PBEsol on HSE06 geometries predicts that a vacancy of Si in 4H-SiC [P63mc] (4H polytype, charge -2, spin 1, on the quasi-cubic site of Si, about Cs symmetry, nucleus: C with 3 Si at 1.83 Å, with the most spin) (remark: not fully relaxed) has an A_iso(¹³C) of 47.3 MHz, a b(¹³C) (where A∥ = a + 2b) of 22.6 MHz and a N↑ − N↓ in the atom's Voronoi cell of 0.529 electrons.